Computed values

[DFT (LDA)] cubic K2NaIrH6 (potassium sodium iridium hydride) [Fm-3m, cubic], (110) surface plane, 5.7 Å slab: E_vac − E_CBM = 2.06 eV
[DFT-HSE06] rhombohedral ordered Mg0.4Zn0.6Se0.8Te0.2 [R3m, rhombohedral], (11-20) surface plane, 6.2 Å slab: E_vac − E_CBM = 3.25 eV
[DFT-r2SCAN] rhombohedral MgTiN2 (magnesium titanium nitride) [R-3m, rhombohedral], (11-20) surface plane, 7.5 Å slab: E_vac − E_CBM = 3.45 eV
[DFT-r2SCAN] UBi2O6 [P-3m1], (10-10) surface, 10.0 Å film: E_vac − E_CBM = 4.58 eV
[DFT-r2SCAN] Mg2Cd3Se2Te3 [Imm2], (010) surface, 8.9 Å film: E_vac − E_CBM = 3.84 eV
[DFT-r2SCAN] Cd5OS4 [I-4m2], (100) surface, 8.1 Å film (remark: doubtful: the cells may differ in a second way, such as a distortion that only some of them made, so their differences needn't come from the stated change): E_vac − E_CBM = 4.44 eV
[LAK] half-Heusler ZrPdGe [F-43m, cubic], (110) surface plane, 10.8 Å slab: E_vac − E_CBM = 3.93 eV
[DFT-r2SCAN] monoclinic ordered In0.5Ga0.5P [Cm, monoclinic], (010) surface plane, 8.0 Å slab: E_vac − E_CBM = 3.95 eV
[DFT-r2SCAN] MnTiF6 [Fm-3m], (001) surface, 11.9 Å film: E_vac − E_CBM = 5.04 eV
[DFT-HSE06] trigonal EuCd2Sb2 (europium cadmium antimonide) [P-3m1, trigonal], (0001) surface plane, 22.3 Å slab (remark: doubtful): E_vac − E_CBM = 3.67 eV
[DFT-r2SCAN] monoclinic Cs2TeO2F4 [C2/m, monoclinic], (010) surface plane, 6.3 Å slab: E_vac − E_CBM = 1.90 eV
[DFT-HSE06] LiBa2AlS4 [P21/m], (100) surface, 13.7 Å film: E_vac − E_CBM = 2.97 eV